We ran LDA on an isolated sheet of Pt$_{3}$S$_{2}$Se$_{6}$V (Pm, No. 6) (layer number N = 1) (remark: doubtful: it includes the strain energy of another functional's geometry) and found that its formation energy is -0.34 eV per atom.
When the silver manganese titanium selenide Ag$_{2}$Mn$_{2}$TiSe$_{6}$ (P$\bar{3}$1m, No. 162) is calculated with r2SCAN+rVV10 (remark: doubtful: it includes the strain energy of another functional's geometry), the formation energy is -0.70 eV per atom.
When Rb2ScSbTe4 (P2/m) is calculated with HSE06, the formation energy is -1.01 eV per atom.
When CuSbTe (Pnma, No. 62) is calculated with MACE-MPA-0 (machine-learned potential), the formation energy is -0.07 eV per atom.
When the copper hafnium selenide Cu$_{2}$HfSe$_{3}$ (P2$_{1}$/m, No. 11) is calculated with rev-vdW-DF2, the formation energy is -0.70 eV per atom.
We ran HSE06 on Ni$_{5}$Ga$_{6}$ intermetallic (Immm, No. 71) (remark: doubtful: it includes the strain energy of another functional's geometry) and found that its formation energy is -0.44 eV per atom.
We ran r2SCAN+D3(BJ) on an isolated sheet of nickel gallium telluride Ni$_{3}$GaTe$_{2}$ (P6$_{3}$/mmc, No. 194) (layer number N = 1) and found that its formation energy is -0.23 eV per atom.
We ran optB86b-vdW on the tin zinc sulfide SnZnS$_{2}$ (P6$_{3}$mc, No. 186) (remark: doubtful: it includes the strain energy of another functional's geometry) and found that its formation energy is -0.64 eV per atom.
When Zr2RuPtGe2 (Pmc21, orthorhombic) is calculated with MS-PBEl (remark: doubtful: it includes the strain energy of another functional's geometry), the formation energy is -0.97 eV per atom.
When the radium silicide Ra$_{2}$Si (Fm$\bar{3}$m, No. 225) is calculated with PBEsol, the formation energy is -0.16 eV per atom.
We ran LDA on TaW$_{2}$Mo$_{8}$ intermetallic (C2/m, No. 12) (remark: doubtful: it includes the strain energy of another functional's geometry) and found that its formation energy is -0.03 eV per atom.
We ran PET-OMat-S+D3(BJ) (machine-learned potential) on AsIn$_{6}$P$_{5}$ (P31m, No. 157) and found that its formation energy is -0.18 eV per atom.
We ran SOGGA on Ag$_{3}$Au$_{3}$GaIn$_{2}$Y$_{3}$ (Imm2, No. 44) and found that its formation energy is -0.56 eV per atom.
We ran LDA on ordered Ta$_{0.75}$Nb$_{0.25}$S$_{2}$ (Immm, No. 71) (remark: doubtful: it includes the strain energy of another functional's geometry) and found that its formation energy is -1.04 eV per atom.
When C40 TaGe2 (P6422) is calculated with PET-OMat-S (machine-learned potential), the formation energy is -0.23 eV per atom.
When Ac$_{4}$Br$_{3}$ClO$_{4}$ (I4mm, No. 107) is calculated with r2SCAN, the formation energy is -3.40 eV per atom.
We ran r2SCAN on CaRu$_{2}$Ga$_{3}$ intermetallic (Cmcm, No. 63) and found that its formation energy is -0.43 eV per atom.
We ran MS1 on an isolated sheet of titanium tin selenide Ti$_{2}$Sn$_{3}$Se$_{10}$ (C2/m, No. 12) (layer number N = 1) (remark: doubtful: it includes the strain energy of another functional's geometry) and found that its formation energy is -0.62 eV per atom.
When eulytine-type Bi$_{4}$Ge$_{3}$O$_{12}$ is calculated with r2SCAN+D3(BJ)-ATM, the formation energy is -1.63 eV per atom.
We ran PBEsol on CoCu$_{3}$NiRuW$_{2}$ (C2/m, No. 12) and found that its formation energy is 0.27 eV per atom.
We ran r2SCAN on BrCu$_{2}$Ga$_{4}$IS$_{6}$ (P1, No. 1) and found that its formation energy is -0.75 eV per atom.
We ran r2SCAN on InGaAl4Sb6 (Cm, monoclinic) and found that its formation energy is -0.24 eV per atom.
When ScGaAl intermetallic (Pnma, No. 62) is calculated with r2SCAN+rVV10 (remark: doubtful: it includes the strain energy of another functional's geometry), the formation energy is -0.61 eV per atom.
When Pb$_{3}$SSe$_{2}$ (Cmcm, No. 63) is calculated with PBEsol, the formation energy is -0.48 eV per atom.